Simulation summary

compound  symmetry  case  theory  remark  result
isolated W atom dissolved in bond-switching-generated amorphous SiO₂ of standard density  -  charge +1, Fermi level at mid-gap, mean over cells' lowest sites  HSE06 on r2SCAN geometries  not checked against measurements; the glass is a bond-switching model  solution energy (against a free W atom) -1.97 eV
Mg/Sn co-doped rocksalt GaN with 4.17% Mg and 4.17% Sn on the cation sites  -  stress-free, one quasi-random Ga44Mg2Sn2N48 cell  GGA-PBEsol  the same calculation in r2SCAN+rVV10 missed its lab check  energy relative to the wurtzite phase 779.4 meV per formula unit
InGaZnO₄ (IGZO)  No. 10  Si_Ga-V_Ga pair, with its cations ordered, net spin 1 μB at charge +1 and 0 μB at charge 0  DD-r2SCAN  one charge is never the lowest (negative U); such values missed their lab check  emission width at 0 K (hole capture at charge 0) 0.49 eV
amorphous indium zinc oxide with an atomic In:Zn ratio of 5:1  -  In atom (bonded to 6 O; 2.43 Å from the defect) at an O vacancy holding two H (charge +2; as one H on metal and a hydroxyl; the missing O was bonded to 3 In; nearest metals In at 2.0 Å, In at 2.3 Å, In at 2.7 Å, Zn at 2.8 Å and In at 3.5 Å)  LAK on r2SCAN geometries  such values missed their lab check, which had only other elements; a learned potential made the glass  quadrupole coupling C_Q of ¹¹⁵In 135 MHz
sublimation of Mo₂Cl₁₀  -  molecular crystal, space group P21/c, 4 formula units per primitive cell  PBE0-D4//rev-vdW-DF2  the same calculation in rev-vdW-DF2 missed its lab check on differences between like compounds; the crystal's electronic state is unsure  static sublimation energy (no vibrations) 116.9 kJ/mol; sublimation enthalpy at 298 K 112.3 kJ/mol; D4 dispersion part of the static sublimation energy 147.3 kJ/mol
La₂Si₂O₇ in the amorphous state  -  reaction Si-O + HBr → Si-Br + H-O of one molecule with one Si-O bond, at one 1.66 Å bond picked for a low transition state, with the attacked Si bonded to 4 O, and the leaving O to 2 Si at an angle of 123° to the bond  rev-vdW-DF2 on r2SCAN+rVV10 geometries  barely checked against measurements; a learned potential made the glass; other bonds change too; probably about 0.2 eV too low, to judge by coupled cluster on molecules; the search is unsure in glasses with a metal; the highest of 2 saddles; the molecule is no longer intact at the start  activation barrier (from the molecule's lowest state beside the bond) 0.35 eV
wurtzite aluminum nitride  -  Si_Al-Nᵢ pair, charge -1, spin 1/2, about C1 symmetry, nucleus: N with 1 N at 1.47 Å, 1 Si at 1.71 Å and 3 Al at 2.00 to 2.22 Å, part of the defect, 1.71 Å from the atom with the most spin  HSE  this charge is never the stable one  principal ¹⁴N hyperfine value (smallest in size) 0.03 MHz; principal ¹⁴N hyperfine value (middle in size) 0.16 MHz; principal ¹⁴N hyperfine value (largest in size) 0.51 MHz; core-polarization part of the isotropic ¹⁴N hyperfine coupling 0.05 MHz
ruthenium(0001) carrying a quarter monolayer of oxygen in hcp hollows, (2×2)  -  band of the skeletal bend at CH bonded to two C and Ru (mixed with the antisymmetric Ru-C stretch of CH bonded to two C and Ru; 3 modes per cell) at the reacting site after the step RuCp2 → C10H9Ru* + H* (RuCp2 dissociates at a C-H bond of a ring), 1.0 nm² cell  GGA-PBEsol  such values missed their lab check in r2SCAN+rVV10; the product may have lower forms  harmonic wavenumber (intensity-weighted mean) 581 cm-1
monoclinic hafnium dioxide  -  Ba_Hf-F_O pair, on the O site with 3 Hf neighbours at a mean 2.08 Å, net spin 1 μB at charge 0 and 0 μB at charge -1  DD-r2SCAN  one charge is never the lowest (negative U); the host also self-traps holes; such barriers missed their lab check, and real ones can be far lower  Marcus capture barrier (hole capture at charge -1) 0.02 eV
hexagonal lanthanum(III) oxide  -  Oᵢ, net spin 0 μB at charge +2 and 1 μB at charge +1, in a metastable form at charge +1  r²SCAN  one charge is never the lowest (negative U); one vibration describes it poorly; from an extrapolated curve; such values missed their lab check  Huang Rhys factor (charge +2, from the geometry of charge +1) 39; Huang Rhys factor (charge +1, from the geometry of charge +2) 170
zincite (zinc(II) oxide)  -  Pd_Zn, charge +1, 3 unpaired electrons  HSE  -  on-site force constant of Pd (softest direction) 11.6 eV/Å²; on-site force constant of Pd (intermediate direction) 13.3 eV/Å²; on-site force constant of Pd (stiffest direction) 13.3 eV/Å²
cubic Y2O3  Ia-3  F on O's site next to N on O's site, charge -1, spin 1/2, about C1 symmetry, nucleus: O with 4 Y at 2.21 to 2.30 Å, 4.56 Å from the atom with the most spin  DD-PBE0 on HSE06 geometries  this charge is never the stable one  isotropic ¹⁷O hyperfine coupling a -16.2 MHz; axial ¹⁷O hyperfine coupling b (A∥ = a + 2b) -3.61 MHz; net spin on the atom (in its Voronoi cell) 0.069 electrons